First-principles data

According to PBE+D3(BJ), a sheet of TiSn2S4Se2 in Cm (1 layer) has a cleavage energy Ecl of 0.36 J/m².
According to PBE+D3(BJ), a 2D form of monoclinic Bi₂Sb₄Se₃Te₆ in C2/m, No. 12 (2-layer) has a cleavage energy Ecl of 0.43 J/m².